r²SCAN+D3(BJ)-ATM gives a neutral Se vacancy (site 2 of 10) in Ta2Nb2MoSe10 in R3m (45-atom cell, from the pure elements) (remark: doubtful: it includes the strain energy of another functional's geometry) a ΔEf of 2.48 eV.
optB88-vdW gives a neutral Se-on-Mo antisite (next to 1 S and 5 Se) in W2Mo3S5Se5 in Cm (30-atom cell, from the pure elements) (remark: doubtful: it includes the strain energy of another functional's geometry) a ΔEf of 5.50 eV.
DFT-PBEsol gives neutral Al on the Ga site (AlGa) in BaZnGa2Al intermetallic in #119 (25-atom cell, from the pure elements) a ΔEf of 0.40 eV.
r²SCAN+SOC predicts that neutral interstitial Sc (Sc_i) in scandium aluminum germanide ScAlGe in #129 (24-atom cell, from the pure elements) has a ΔEf of 4.65 eV.
DFT (r2SCAN) gives a neutral H interstitial defect (H_i) in Y8Sn5Bi intermetallic in #82 (28-atom cell, from the pure elements) a ΔEf of -0.37 eV.
DFT-PBEsol predicts that neutral interstitial Zr (Zr_i) in zirconium gallium carbide Zr3GaC2 in #194 (36-atom cell, from the pure elements) has a ΔEf of 0.53 eV.
OFR2 predicts that neutral Au on the In site (AuIn) in Ca3Au2AgIn3 intermetallic in #157 (27-atom cell, from the pure elements) (remark: doubtful: it includes the strain energy of another functional's geometry) has a ΔEf of -0.06 eV.
rev-vdW-DF2 gives a neutral O vacancy (VO) (site 2 of 5) in Mg2AsPO7 in #8 (55-atom cell, from the pure elements) (remark: doubtful: it includes the strain energy of another functional's geometry) a ΔEf of 2.57 eV.
hybrid DFT (HSE06) gives a neutral Y vacancy (VY) (site 2 of 2) in calcium yttrium silicide CaY3Si8 in #115 (48-atom cell, from the pure elements) (remark: doubtful: it includes the strain energy of another functional's geometry) a ΔEf of 3.23 eV.
hybrid DFT (HSE06) gives neutral N on the P site (NP) (site 2 of 3) in Ga6NP3As2 in #1 (24-atom cell, from the pure elements) (remark: doubtful: it includes the strain energy of another functional's geometry) a ΔEf of 1.60 eV.
SevenNet-0 (machine-learned potential) gives neutral Ti on the Hf site (TiHf) in hafnium titanium molybdenum nitride HfTiMo2N2 in #6 (24-atom cell, from the pure elements) a ΔEf of -0.22 eV.
r²SCAN+SOC gives a neutral Pd vacancy (VPd) (next to 10 Pd and 2 Y) in YPd7 intermetallic in #225 (32-atom cell, Pd-rich) (remark: doubtful: it includes the strain energy of another functional's geometry) a ΔEf of 1.20 eV.
SevenNet-0 (machine-learned potential) gives a neutral Co vacancy (VCo) in Fe2Co intermetallic in #139 (27-atom cell, Co-rich) (remark: doubtful: it relaxed to a cell whose proportions differ from the given one's by over 8%) a ΔEf of 1.77 eV.
DFT-PBEsol predicts that a neutral Li interstitial in Mg3In2SnO8 in Cm (28-atom cell, from the pure elements) has a ΔEf of -0.27 eV.
PET-OMat-S (machine-learned potential) gives a neutral Fe vacancy (VFe) (6-fold site) in YTi2Fe9 intermetallic in #166 (36-atom cell, from the pure elements) (remark: doubtful: a label or description may not fit the structure that was computed) a ΔEf of 2.01 eV.
r²SCAN+SOC predicts that neutral Ga on the Ag site (GaAg) in Mg6Ag2Ga intermetallic in #164 (36-atom cell, from the pure elements) (remark: doubtful: it includes the strain energy of another functional's geometry) has a ΔEf of 0.24 eV.
r²SCAN+SOC predicts that a neutral Rh vacancy (VRh) in RhHg2 intermetallic in #123 (24-atom cell, Rh-rich) has a ΔEf of 0.72 eV.
DFT-PBEsol predicts that a neutral Zr vacancy in CrZrCN in R3m (28-atom cell, from the pure elements) (remark: not the ground state) has a ΔEf of 4.99 eV.
DFT-PBEsol gives a neutral Hf vacancy (VHf) (site 1 of 2) in hafnium niobium carbide Hf4NbC5 in #12 (30-atom cell, from the pure elements) (remark: doubtful: it relaxed to a cell whose proportions differ from the given one's by over 8%) a ΔEf of 9.61 eV.
SevenNet-l3i5 (machine-learned potential) predicts that a neutral Sn vacancy (VSn) (site 1 of 2) in beta-SnLi (24-atom cell, Li-rich) has a ΔEf of -0.03 eV.
DFT (r2SCAN) gives a neutral Pd-on-Hf antisite (20-fold site) in Hf3Pd2Al7 in C2/m (36-atom cell, from the pure elements) a ΔEf of 1.91 eV.
DFT-PBEsol gives a neutral O interstitial defect (O_i) in thallium indium bismuth bromide Tl2InBiBr6 in #146 (30-atom cell, from the pure elements) a ΔEf of -1.19 eV.
DFT (LDA) gives a neutral Se-on-As antisite in Sc6As2Te3Se in C2/m (36-atom cell, from the pure elements) (remark: doubtful: it includes the strain energy of another functional's geometry) a ΔEf of -0.36 eV.
r²SCAN+D3(BJ)-ATM gives a neutral Ge vacancy (VGe) (site 2 of 5) in Ge11Si in #157 (72-atom cell, Ge-rich) a ΔEf of 2.59 eV.